Simulation summary

[DFT (r2SCAN)] CrBe2 (P63/mmc): conduction-band effective mass parallel to the ab plane = 1.2 m₀, c-axis electron effective mass = 3.0 m₀
[r2SCAN+U] BaLaCrTiO6 (Pmma): m_e*[010] = 0.64 m₀, electron effective mass along [100] = 7.5 m₀